DFT results

Calculations on Cu6FeGeS8 (F-43m, #216) (under 10 GPa) with DFT-LDA yield a density of states within about 0.4 eV of the Fermi level of 0.533 states/eV per atom and a spin polarisation near the Fermi level of 1.42 %. Calculations on BaRuO3 (Imma) (on the lattice of SrRuO3) with PW91 yield a density of states within about 0.4 eV of the Fermi level of 0.667 states/eV per atom. With GGA-PBEsol, we obtain for Ta3Ti2V2C7 (R-3m) (-1.5% biaxial strain in the (11-20) plane) a density of states within about 0.4 eV of the Fermi level of 0.349 states/eV per atom, an energy relative to the unstrained cell of 9.545 meV/atom and a mean in-plane stress, positive in tension of -10.42 GPa. With GGA-PBEsol, we obtain for Ag6Cu6Sn3Sb (Pmm2) a density of states within about 0.4 eV of the Fermi level of 0.262 states/eV per atom. Calculations on Pt8Ge3Si5 (Cm, #8) with GGA-PBE yield a density of states within about 0.4 eV of the Fermi level of 0.249 states/eV per atom. Calculations on ZrNb7N8 (P2/m) with GGA-PBE yield a density of states within about 0.4 eV of the Fermi level of 0.412 states/eV per atom. With r2SCAN meta-GGA, we obtain for Pt2Re2S7Se (P3m1) a density of states within about 0.4 eV of the Fermi level of 0.665 states/eV per atom, a spin polarisation near the Fermi level of 11.44 % and a largest spin moment on one atom of 0.546 μB. With PBE+D3(BJ), we obtain for ReSeTe (P3m1) (on the lattice of WSeTe) a density of states within about 0.4 eV of the Fermi level of 0.817 states/eV per atom, a spin polarisation near the Fermi level of 5.64 % and a largest spin moment on one atom of 0.469 μB.